a-Al2O3 (7.2 OH/nm²), MoOCl4 adsorbed on a full inhibitor layer of acetylacetone (enol) (bound by Hacac + OH* → C5H7O2* + H2O; 3.6 per nm²), less one molecule per cell,, 1.11 nm² cell by transition-state theory on rev-vdW-DF2//r2SCAN+rVV10 (remark: not checked against measurements; a better pose may have been missed; one patch of a glass that a learned potential made; the slab has a lower form; with estimated vibrations) → Arrhenius activation energy of molecular desorption at 400 °C 0.51 eV, log10(k_des/s⁻¹) for molecular desorption at 250 °C 11.6, log10(k_des/s⁻¹) for molecular desorption at 400 °C 12.7
reaction Ru(cod)(CO)3(g) + 8 HCOOH(g) → Ru(s) + 19 CO(g) + 14 H2(g), cod: 1,5-cyclooctadiene by CCSD(T) with measured sublimation enthalpies → ΔHr at 298 K 13.14 eV
amorphous InGaZnO4 with a low mass density of 4.75 g cm⁻³, O atom (bonded to 1 In, 1 Ga and 1 Zn at 1.87 to 2.16 Å), defect-free, quenched sample 1 by DFT-r2SCAN (remark: such values missed their lab check; a learned potential made the glass) → nuclear quadrupole coupling constant C_Q of ¹⁷O -4.40 MHz, quadrupole asymmetry parameter η 0.26
cadmium telluride (F-43m), 1/2[1-10](110) slip by LDA on r2SCAN geometries (remark: not checked against measurements) → unstable stacking fault energy γ_usf with in-plane relaxation also allowed 558 mJ/m²
the gas-phase ion-pair formation e⁻ + RuCp(CO)2 → Ru(CO)2⁺ + Cp⁻ + e⁻ by B2GP-PLYP-D3(BJ)//ωB97X-D3(BJ) (remark: not checked against measurements) → minimum energy thermochemically required for the reaction at 0 K 10.15 eV
beta-silicon nitride (P6_3/m), V_N-V_Si, charge +1, spin 1, on the N site with 3 Si at a mean 1.73 Å, about C1 symmetry, nucleus: Si with 4 N at 1.71 to 1.74 Å, 3.25 Å from the atom with the most spin, mean of 2 alike by DFT-HSE06 → spin density integrated over the atom's Voronoi cell 0.004 electrons, local s-channel spin population (PAW-sphere projection) -0.003 electrons, atomic p spin population ρp (PAW sphere) -0.006 electrons, integrated d spin density inside the atomic PAW sphere 0.009 electrons
Ruddlesden-Popper form of Ca2TiO4, (001) film at -2% biaxial strain, space group Pbca by r2SCAN+rVV10 (remark: not checked against measurements) → ⟨Ca–X⟩ bond length 2.434 Å, minimum bond length around Ca 2.279 Å, effective number of neighbours coordinating calcium 6.4, maximum calcium offset with respect to its site in the ideal structure 0.14 Å, ⟨Ti–X⟩ bond length 1.932 Å, minimum bond length around Ti 1.909 Å
atomic N adsorbed on diamond(100)-(2×1), with one H on each dimer atom, coverage 0.99 per nm², reacted: NH (with H from the surface, on C) by HSE06-D3//r2SCAN+rVV10 (remark: not checked against measurements; other products may be lower) → reactive adsorption energy from the gas (negative if exothermic) -3.03 eV
zirconium nitride (Fm-3m), freestanding 1.37-nm-thick (100)-oriented thin film, 6 atomic layers by PBEsol on rescaled r2SCAN geometries → N(EF) 0.269 states/(eV atom)
reaction Ta((CH3)3CN)(N(CH3)2)2* → Ta((CH3)3CN)(N(CH3)2)* + N(CH3)2* on Al-terminated Al3Ta(110) by harmonic transition-state theory on RPBE//rev-vdW-DF2 → log10 k_fwd (s⁻¹) at 200 °C 5.5, log10 k_fwd (s⁻¹) at 300 °C 6.9, log10 k_fwd (s⁻¹) at 400 °C 7.8, common logarithm of the rate constant of the back reaction in s⁻¹ per site, at 300 °C and unit coverages 1.8
single interstitial Ag atom in a-TiSi, relaxed from the largest voids, mean over sites by RPBE on r2SCAN geometries (remark: the same calculation in r2SCAN missed its lab check; a learned potential made the glass; other atoms move most in some hops; single hops understate the barrier to diffusion) → activation energy of the lowest-barrier elementary jump 0.90 eV, solution energy at the saddle point of the lowest-barrier hop, relative to bulk Ag 2.09 eV
Si0.5Ge0.5(100)-(2×1):H with one H per dimer atom, F atom (in C2H2F3O2; bonded to C; one of 3 alike) of reacted CF3COOH (turned into C2H2F3O2 (with H from the slab, on Si)), coverage 0.82 per nm² by PBEsol ΔSCF on r2SCAN+rVV10 geometries (remark: not checked against measurements; one random arrangement of the alloy; other products may be lower) → F 1s CLS vs. C-bonded F in gas-phase CF3COOH -1.64 eV
fluorinated wurtzite ZnO (10-10) surface with an F coverage of 11.9 nm⁻², ligand transfer F* + AlCl(CH3)2 → Cl* + AlF(CH3)2, which hands Cl to a top Zn atom (originally bonded to 4 F and 1 O; already with 1 Cl in place of as many F), 1.34 nm² cell by transition-state theory on RPBE//r2SCAN+rVV10 (remark: r2SCAN+rVV10 missed its lab check on barriers; a higher saddle may lie on the way; a lower path may exist; the products lie above the transition state; the surface is metastable, as it has a lower form) → log10 of the unimolecular rate constant in s⁻¹ at 150 °C, adsorbed state to transition state 10.4, log10 of the unimolecular rate constant in s⁻¹ at 250 °C, adsorbed state to transition state 10.8, log10 of the unimolecular rate constant in s⁻¹ at 350 °C, adsorbed state to transition state 11.1
monoclinic hafnium oxide by HSE06 (partly with r2SCAN force constants) + 3- and 4-phonon and isotope scattering (remark: not checked against measurements; the host's anharmonic force constants fit less well than usual) → average scattering rate τ⁻¹ of 1.5 THz phonons at 300 K 40 ns⁻¹, average scattering rate τ⁻¹ of 2 THz phonons at 300 K 61 ns⁻¹, average scattering rate τ⁻¹ of 3 THz phonons at 300 K 120 ns⁻¹, average scattering rate τ⁻¹ of 4 THz phonons at 300 K 190 ns⁻¹, average scattering rate τ⁻¹ of 6 THz phonons at 300 K 330 ns⁻¹, average scattering rate τ⁻¹ of 8 THz phonons at 300 K 670 ns⁻¹
F_i defect in amorphous In-Ga-Zn oxide, cation ratio In:Ga:Zn = 4:1:1, at a site where it rests at charge -1 as a fluoride ion, with F bonded to In at 2.18 Å, In at 2.20 Å, Zn at 2.23 Å, Fermi level at the conduction band minimum, against ½F2 by DFT-HSE06 (remark: a learned potential made the glass; not checked against measurements; one site in one model) → E_f (q = -1) -3.08 eV
rock-salt-structured MgO with Mg-site Be substitution (2 in 16 f.u.), one quasi-random cell, (111) film clamped to the lattice of TiN, space group P1 by HSE06 on r2SCAN+rVV10 geometries (remark: not checked against measurements) → calculated Eg 6.20 eV